At the G₀W₀@r2SCAN + r2SCAN relaxation energies level, a N interstitial defect (Nᵢ) in alpha-quartz SiO₂ [P3₂21] (remark: a lower state may be missing; the host's gap may be too narrow; a doubtful quasiparticle; not converged with the cell's size; not checked against measurements) shows a transition level above valence band (+2/+1) of 1.38 eV.

At the r2SCAN with HSE06 band edges level, a Cr interstitial defect (Crᵢ) in zinc-blende GaP (remark: a lower state may be missing; less sure for a partly filled d or f shell; a charge may not be stable) shows a transition level above valence band (+2/+1) of 0.12 eV, a transition level below conduction band (+2/+1) of 2.14 eV, a transition level above valence band (0/-1) of 2.25 eV and a transition level below conduction band (0/-1) of 0.01 eV.

According to HISS, a N dopant on an O site (NO) in monoclinic HfO₂ [P2₁/c] (O site type: 3 × Hf at mean 2.08 Å, spin polarization 1 μB at q = +2 and 0 μB at q = +1, metastable minimum used for q = +2) (remark: one charge is never the lowest (negative U); this method missed its lab check) has a transition level above valence band (+2/+1) of 2.15 eV and a transition level below conduction band (+2/+1) of 4.43 eV.

According to r2SCAN with HSE06 band edges, an In dopant on a C site (InC) in 3C-SiC (remark: a charge may not be stable; this method missed its lab check) has a transition level above valence band (0/-1) of 2.19 eV and a transition level below conduction band (0/-1) of 0.03 eV.

At the rev-vdW-DF2 level, an in-layer tungsten interstitial in freestanding single-layer 2H-WS₂ biaxially stretched by 4% (remark: such values missed their lab check) shows a transition level above valence band (+1/0) of -0.14 eV, a transition level below conduction band (+1/0) of 1.14 eV and a transition level relative to the vacuum level (+1/0) of -5.88 eV.

According to r2SCAN+rVV10 with HSE06 band edges + a hydrogenic model with r2SCAN's band mass, a Br dopant on a Te site (BrTe) in α-GeTe (remark: spin-orbit coupling matters here, and is left out; this method missed its lab check) has a transition level above valence band (+1/0) of 0.72 eV and a transition level below conduction band (+1/0) of 0.00 eV.

According to HSE06 hybrid DFT, a La dopant on a Ga site (LaGa) in rhombohedral ZnInGaO₄ [R3m] (remark: less sure for a partly filled d or f shell; the host's gap may be too narrow) has a transition level above valence band (+1/0) of 0.29 eV and a transition level below conduction band (+1/0) of 2.75 eV.

According to HSE06 hybrid DFT, a Si dopant on an O site (SiO) in B-Ta₂O₅ [C2/c] (4e site, 2-fold Ta coordination, ⟨d⟩ = 1.91 Å) (remark: not converged with the cell's size; the host's gap is unsure) has a transition level above valence band (+2/+1) of 4.27 eV and a transition level below conduction band (+2/+1) of 0.49 eV.

According to r2SCAN+rVV10, free-standing puckered SnSe ML with Se at one Sn site (remark: the same atoms are lower as another defect; one charge is never the lowest in HSE06 (negative U); such values missed their lab check) has a transition level above valence band (+1/0) of -0.09 eV, a transition level below conduction band (+1/0) of 1.48 eV and a transition level relative to the vacuum level (+1/0) of -4.74 eV.

At the rev-vdW-DF2 level, (SH)_Se in free-standing monolayer 2H-MoSe₂ (remark: such values missed their lab check) shows a transition level above valence band (+1/0) of 0.99 eV, a transition level below conduction band (+1/0) of 0.50 eV, a transition level relative to the vacuum level (+1/0) of -4.54 eV, a transition level above valence band (0/-1) of 1.74 eV, a transition level below conduction band (0/-1) of -0.25 eV and a transition level relative to the vacuum level (0/-1) of -3.79 eV.

At the r2SCAN with HSE06 band edges level, Se on O's site in Si2ON2 [Cmc21] (remark: the host's gap may be too narrow; the carriers probably lie mostly on the host's atoms) shows a transition level above valence band (+1/0) of 0.82 eV and a transition level below conduction band (+1/0) of 5.80 eV.

According to HSE06 hybrid DFT, a Te dopant on an O site (TeO) in β-Ga₂O₃ [C2/m] (O site type: 3 × Ga at mean 1.91 Å, spin polarization 1 μB at q = +3 and 0 μB at q = +2) (remark: one charge is never the lowest (negative U)) has a transition level above valence band (+3/+2) of 1.52 eV and a transition level below conduction band (+3/+2) of 2.69 eV.